DFT results

1. monoclinic Pt₂CuS₄ in P2/m: r2SCAN temperature derivative of the energy gap at 300 K -0.15 meV/K, band gap ZPR -39 meV, ΔE_g at 300 K relative to the static-lattice gap -62 meV, ΔE_g (0 K → 300 K) -23 meV, average ion-clamped dielectric constant 17.00
2. trigonal Pt₂SrO₆ in P3̄1m: r2SCAN nearest-neighbour bond length d(Pt–O) 1.97 Å, nearest-neighbour bond length d(Sr–O) 2.52 Å
3. tetragonal Al₂SbAs in P4̄m2: r²SCAN+SOC (remark: The undoped crystal's own electrons and holes change the coefficient by 10 μV/K or more up to 10¹⁸ per cm³ at 900 K, and the second set's often at heavier doping and lower temperature too. Those values hang on the gap, and on giving electrons and holes the same relaxation time. r2SCAN usually makes a gap too narrow. HSE06 gives these bands a gap of 1.14 eV) intrinsic electron or hole concentration at 600 K 2.2e+15 cm^-3, intrinsic electron or hole concentration at 900 K 9.7e+16 cm^-3
4. hexagonal yttrium trifluoride in P6₃/m, valence-band holes: HSE06+SOC thermopower at 600 K for a doping level of 1e+18 cm⁻³ 807 μV/K, thermopower at 600 K for a doping level of 1e+19 cm⁻³ 609 μV/K, thermopower at 600 K for a doping level of 1e+20 cm⁻³ 411 μV/K, thermopower at 600 K for a doping level of 1e+21 cm⁻³ 221 μV/K